Computed values

compound & space group & case & functional & remark & result \\
\hline
vanadium mononitride & P-6m2 & rhenium diffusing interstitially & optB86b-vdW on r2SCAN geometries & not checked against measurements; a lower path may be missing & 3D migration barrier 2.48 eV; formation energy of the highest transition state for Re migration, referenced to bulk Re 13.84 eV \\
amorphous Al3O3N & - & reaction Al-N + NH3 → Al-NH2 + H-N of one molecule with one Al-N bond, at one 1.92 Å bond picked as typical, with the attacked Al bonded to 2 O and 2 N, and the leaving N to 4 Al at angles of 100°, 101° and 113° to the bond & PBE0-D3(BJ) on r2SCAN+rVV10 geometries & barely checked against measurements; a learned potential made the glass; other bonds change too; probably about 0.2 eV too low, to judge by coupled cluster on molecules; the search is unsure in glasses with a metal; includes the molecule's move from another atom, where it may react more easily & activation energy E_a from the lowest-energy pre-reaction state at the bond 1.95 eV \\
β-Si3N4(0001) (6.0 NH2/nm², 6.0 NH/nm²) & - & C atom (in C2H10N3Si; bonded to 3 H and N; one of 2 alike) of the adsorbed product of the step N-SiH(NMe2)2* + N2H4 → N-SiH(NMe2)(NHNH2)* + HNMe2 (earlier: SiH(NMe2)3 binds at N-H and loses NMe2 as HNMe2), 0.67 nm⁻² coverage & r2SCAN on r2SCAN+rVV10 geometries & the product may have lower forms & ground-state partial charge on C from Bader analysis 0.37 e; Bader charge of C with the core hole (hole charge included) -0.76 e; Bader electrons gained by the adsorbate upon core-hole creation (overestimates the charge transfer) 0.09; initial-state ΔBE(C 1s) range across like atoms (max − min) 0.08 eV \\
non-crystalline HfO2 carrying 6.7 OH per nm² of surface & - & surface O atom (bonded to H and Hf, and to Ti of the adsorbate; level with the adsorbate-free surface's top heavy atom; one of 2 alike) beside intact adsorbed TiI4, 0.84 nm⁻² coverage & HSE06 ΔSCF on r2SCAN+rVV10 geometries & its lab check passed, but had no case like this; one small patch, and a learned potential made the glass & O 1s BE (vs. E_vac of the adsorbate-free surface, one-point calibration to experiment) 536.25 eV; ΔE_B(O 1s) relative to the substrate line 1.90 eV \\